At the r²SCAN level, Mg2AlCr3S8 [R-3m] shows a formation enthalpy of -1.3 eV atom⁻¹.
According to r²SCAN, glaserite-type Ru₂NaRb₃O₈ has a formation enthalpy of -1.5 eV atom⁻¹.
According to r2SCAN+rVV10, PaOI₂ [R3m, no. 160] has a formation enthalpy of -2.2 eV atom⁻¹.
According to HSE, MnV2O5 [Cmcm] has a formation enthalpy of -2.5 eV atom⁻¹.
According to r²SCAN, the magnesium indium nitride Mg₂InN [Cmcm, no. 63] has a formation enthalpy of -0.6 eV atom⁻¹.
According to HSE, the lanthanum molybdenum oxide LaMoO₄ [P2₁/c, no. 14] has a formation enthalpy of -2.6 eV atom⁻¹.
At the r²SCAN level, the niobium molybdenum carbide Nb₂Mo₂C₃ [C2/m, no. 12] shows a formation enthalpy of -0.4 eV atom⁻¹.
According to r²SCAN, HfTaN [P-3m1] has a formation enthalpy of -1.2 eV atom⁻¹.